PBEsol ΔSCF on r2SCAN+rVV10 geometries predicts that a surface O atom (bonded to 5 Mg, and to Si of the adsorbate; 0.2 Å above the adsorbate-free surface's top heavy atom) beside intact adsorbed SiH2(NHtBu)2 on bare MgO(100) surface (surface concentration Γ = 0.71 nm⁻²) (remark: its lab check passed, but had no case like this) has a binding energy E_b of the oxygen 1s level with respect to the vacuum level of the surface without adsorbates (calibrated to one measured line) of 535.32 eV and a XPS chemical shift of O 1s from the substrate component of 1.28 eV.
r2SCAN-D4//ωB97X-D3(BJ) predicts that the reactant complex of the gas-phase abstraction Ni(tmeda)Cl2 + NH2 → Ni(CH3N(CH3)CH2CHN(CH3)CH3)Cl2 + NH3 (doublet; tmeda: tetramethylethylenediamine) (remark: not checked against measurements; spin-contaminated) has a H(298 K) − ΣH(free reactants, 298 K) of -64.8 kJ/mol.
r2SCAN with HSE06 band edges predicts that rhenium substituting for aluminum in cubic aluminum arsenide (remark: a charge may not be stable) has a lowest value of q among the stable charge states of -1 e.
RPBE//r2SCAN+rVV10 predicts that the ligand transfer F* + SiHCl(CH3)2 → H* + SiFCl(CH3)2, which hands H to a top Li atom (originally bonded to 5 F) on LiF(100) (simulation cell with a 1.18 nm² cross-section parallel to the surface) (remark: r2SCAN+rVV10 missed its lab check on barriers; a lower path may exist; a surface atom is also pulled from its site; the product has a lower form; the saddle may be that of another motion) has an overall barrier including desorption (largest rise from any state to a later one) of 2.97 eV.
LAK on r2SCAN geometries gives a Zn atom (neighbours O at 1.90, 1.96 and 2.00 Å; H at 1.64 Å; nearest metal Zn at 2.70 Å; 1.64 Å from the defect) at an O vacancy with one H 3.1 Å away (charge -1; as H on metal; the missing O was bonded to 1 In, 1 Ga and 2 Zn; the metals nearest to the vacant site are In at 1.7 Å, In at 2.1 Å, Zn at 2.2 Å, Ga at 2.7 Å and Zn at 3.2 Å) in In-Ga-Zn oxide (amorphous, 1:1:2 metal atomic ratio) (remark: such values missed their lab check; a learned potential made the glass; metals trap two of the electrons, and in HSE06 such forms are almost never as stable as charge +1; includes a lasting rearrangement of the glass) a ⁶⁷Zn quadrupole coupling constant (C_Q) of -17.3 MHz and an EFG asymmetry parameter η of 0.86.
r2SCAN on HSE06 geometries predicts that interstitial hydrogen paired with gallium substituting for tin in cassiterite (stannic oxide) (charge +1, spin 1/2, about C1 symmetry, nucleus: Sn with 6 O at 2.02 to 2.18 Å, 2.18 Å from the atom with the most spin) has a N↑ − N↓ in the atom's Voronoi cell of -0.007 electrons.
PBEsol ΔSCF on r2SCAN+rVV10 geometries gives a C atom (in CH3; bonded to 3 H, and to Al of the surface) of reacted GaMe3 (split into C2H6Ga (on Al and F) and CH3 (on Al)) on AlN(0001) surface with three F atoms per four surface Al atoms (surface concentration Γ = 1.00 nm⁻²) (remark: its lab check passed, but had no case like this; the slab has an unscreened polarization field; the slab's own field lowers the top's lines by roughly 0.55 eV against the substrate's; other products may be lower) a binding energy E_b of the carbon 1s level with respect to the vacuum level of the surface without adsorbates (calibrated to one measured line) of 288.62 eV.
r2SCAN meta-GGA gives magnesium substituting for aluminum paired with carbon substituting for aluminum in α-aluminum oxide in #167 (charge -1, C1 symmetry, atom: the defect's C, with 3 O as neighbours) an on-site force constant along the stiffest axis (all other atoms fixed) of 42.9 eV/Å², a second-largest eigenvalue of the single-atom Hessian (all other atoms frozen) of 36.0 eV/Å² and a minimum principal value of the onsite force-constant tensor Φ_ii (all other atoms clamped) of 15.0 eV/Å².
HSE06-D3(BJ) on r2SCAN+rVV10 geometries gives one N atom on free-standing monolayer h-BN with a four-atom hole (one N and its three neighbours) (remark: barely checked against measurements) an E_b (most stable site, vs. free atom, positive when bound) of 7.35 eV, an energy relative to ½ N2, at its deepest site of -2.48 eV and a relative stability vs an adatom on the pristine sheet at the deepest site (negative = more stable) of -7.15 eV.
r2SCAN on HSE06 geometries gives ruthenium substituting for zirconium in monoclinic zirconium dioxide in #14 (Q = +2, S = 1, ~C1) (remark: the ground state is unsure) a combined contribution of all oxygen atoms to the net spin magnetisation of 0.68 electrons, a combined contribution of all ruthenium atoms to the net spin magnetisation of 1.30 electrons and a combined contribution of all zirconium atoms to the net spin magnetisation of 0.01 electrons.
r2SCAN on HSE06 geometries predicts that magnesium substituting for silicon paired with boron substituting for carbon in 4H-silicon carbide (4H polytype, charge -2, spin 1/2, on the quasi-cubic site of C and the quasi-cubic site of Si, about C3v symmetry, nucleus: B with 3 Si at 1.89 to 1.90 Å and 1 Mg at 2.21 Å, part of the defect and with the most spin) (remark: in a test radical the isotropic part was over 25% off the all-electron value) has an isotropic ¹¹B hyperfine coupling constant of 65.1 MHz and a ¹¹B anisotropic hyperfine constant b (A∥ = a + 2b) of 34.5 MHz.
HSE06 hybrid DFT gives arsenic substituting for indium in ordered In0.5Al0.5P in #115 (atoms exchanged with reservoirs of the pure elements) (remark: not checked against measurements) a charge-state -2 formation energy (E_F at the VB maximum) of 6.58 eV.